HfSnS₄(1 1 0) surface (Imma, orthorhombic), film 5.1 angstroms in thickness | PBE0@PBE | calculated E_gap: 2.95 eV